First-principles data

Q: What does r2SCAN+rVV10 give for a Ba2PCl(0001)/indium tantalate (010) junction?
A: The work of separation (WoS) is 0.58 J/m2, the closest atomic contact across the interface is 2.47 Å and the interface dipole is -0.12 eV.

Q: What does r2SCAN+rVV10 with HSE06 band edges give for the AlGaAs2(100) [zincblende (110)]/orthorhombic perovskite barium titanate (010) heterojunction?
A: The VBO (AlGaAs2 relative to BaTiO3) is 3.41 eV and the CBO (AlGaAs2 relative to BaTiO3) is 1.64 eV.

Task: estimate the HSE06 hybrid DFT result for the aluminum arsenide (111)A/aluminum phosphide (111)B heterojunction, fit 3 (remark: not checked against measurements).
Answer: VBO (AlAs relative to AlP) 0.64 eV and CBO (AlAs relative to AlP) 0.36 eV

Task: estimate the r2SCAN with HSE06 band edges result for AuGa2 on β-Ga2O3(100) (remark: this method failed its lab check).
Answer: E_c − E_F at the interface 0.53 eV and E_F − E_v at the interface 3.65 eV

Q: What does r2SCAN with HSE06 band edges give for the interface between largely disordered CrMg and a-Al2O3, with 2 O/nm² at the interface (remark: a learned potential made the glass; doubtful)?
A: The E_F − E_v at the interface is 5.038 eV.

Q: What does r2SCAN+rVV10 give for a cobalt disilicide (111) contact to ML germanium monosulfide (remark: the sheet didn't stay whole)?
A: The unrelaxed W_sep is 1.237 J/m2, the interface distance d is 2.227 Å, the contact work function is 5.259 eV and the vacuum-level shift ΔE_vac upon sheet adsorption is -0.860 eV.

Q: What does a dielectric-dependent hybrid + SOC give for the SrHf0.5Ti0.5O3/silver niobate interface, coherently strained to (001)-oriented KTa0.75Nb0.25O3?
A: The VBO (SrHf0.5Ti0.5O3 relative to AgNbO3) is -1.038 eV, the theoretical band gap E_g of SrHf0.5Ti0.5O3 is 4.734 eV and the theoretical band gap E_g of AgNbO3 is 2.241 eV.

Q: What does r2SCAN with HSE06 band edges give for the interface between crystalline WYN2 and a-ZrO2, with 7 O/nm² at the interface (remark: a learned potential made the glass; doubtful)?
A: The E_F − E_v at the interface is 3.705 eV.

Task: estimate the r2SCAN meta-GGA result for Pt3Sn on H-terminated diamond(001).
Answer: specific interfacial energy 2.38 J/m2

Task: estimate the dielectric-dependent PBE0 result for a-Zr0.9La0.1O1.95 on a 4H-SiC substrate (remark: a learned potential made the glass).
Answer: theoretical insulator band gap 5.563 eV

Task: estimate the r2SCAN+rVV10 result for a nickel(111)/nickel monoboride (010) junction.
Answer: work of separation (WoS) 3.59 J/m2, closest atomic contact across the interface 1.93 Å and contact potential difference V_CPD -0.18 eV

Task: estimate the r2SCAN+rVV10 result for a trinickel phosphide (101)/CaTi2O4(001) junction.
Answer: work of separation (WoS) 2.37 J/m2, closest atomic contact across the interface 1.91 Å and contact potential difference V_CPD 2.10 eV

Q: What does r2SCAN with HSE06's opening give for the amorphous-SiO2/mostly crystalline HfO2 interface with an oxide layer of Al and La in a 50:50 ratio (remark: a learned potential made the glass)?
A: The theoretical bandgap (slab calculation) is 4.985 eV.

Q: What does r2SCAN+rVV10 with HSE06 band edges give for P63/mmc CuScO2(11-20) on F-43m SiGe(110)?
A: The VBO (CuScO2 relative to SiGe) is -0.99 eV and the CBO (CuScO2 relative to SiGe) is 1.66 eV.

Task: estimate the r2SCAN+rVV10 result for a PtIn2(110)/Cu2SiS3(010) junction.
Answer: closest atomic contact across the interface 2.38 Å and interface dipole -0.50 eV

Q: What does r2SCAN+rVV10 give for a titanium disilicide (001) [Fddd]/indium phosphide (110) junction (remark: this method failed a lab check: work of separation)?
A: The work of separation (WoS) is 1.45 J/m2.

Q: What does r2SCAN+rVV10 give for a Pd5B2(100)/cadmium diphosphide (100) junction (remark: this method failed a lab check: work of separation)?
A: The work of separation (WoS) is 2.16 J/m2.

Task: estimate the r2SCAN+rVV10 result for Pnma TiSi(001) on P-31m Li2ZrF6(10-11) (remark: this method failed a lab check: work of separation).
Answer: work of separation (WoS) 0.68 J/m2

Q: What does r2SCAN+rVV10 with HSE06 band edges give for the Cs2PtC2(11-20)/indium niobate (010) heterojunction?
A: The VBO (Cs2PtC2 relative to InNbO4) is 3.48 eV and the CBO (Cs2PtC2 relative to InNbO4) is 0.12 eV.

Task: estimate the r2SCAN+rVV10 with HSE06 band edges result for the Ge2ON2(010)/rhombohedral indium monoselenide (0001) heterojunction.
Answer: VBO (Ge2ON2 relative to InSe) -1.60 eV and CBO (Ge2ON2 relative to InSe) 1.73 eV

Q: What does r2SCAN meta-GGA give for a ScGa contact to c-BN(110)?
A: The specific interfacial energy is 2.00 J/m2.

Q: What does r2SCAN+rVV10 give for Cmcm ScGe(010) on I-42m Cu2ZnGeSe4(001) (remark: this method failed a lab check: work of separation)?
A: The work of separation (WoS) is 1.51 J/m2.

Q: What does r2SCAN+rVV10 with HSE06 band edges give for the titanium(0001)/scandium nitride (001) interface?
A: The E_c − E_F at the interface is -0.58 eV.

Task: estimate the r2SCAN+rVV10 result for the titanium(0001)/graphite-type carbon(0001) interface (remark: this method failed its lab check).
Answer: interfacial cleavage energy 2.14 J/m2, min(W_sep, 2γ_metal) 2.14 J/m2 and contact angle (CA) 96 °
Experiment gives Ti on C (graphite) a work of adhesion of 2.92 J/m² (2073 K, liquid metal, contact angle).